DFT results

Formula  Case  Method  Remark  Core-level Cu 2p3/2 binding energy (from the Fermi level, calibrated to one measured line) [eV]  Core-level Cu 2p3/2 binding-energy shift (relative to the substrate's own line) [eV]
pristine copper (111) substrate  surface Cu atom (bonded to 9 Cu, and to C of the adsorbate; 0.1 Å above the adsorbate-free surface's top heavy atom; one of 3 alike) beside intact adsorbed CF, θ = 1.14 nm⁻²  PBEsol ΔSCF on r2SCAN+rVV10 geometries  its lab check passed, but had no case like this  933.01  0.20